SnSr2I6 (C2/m), ultrathin sheet, 1L nanosheet | LDA | computed bandgap energy: 2.5 eV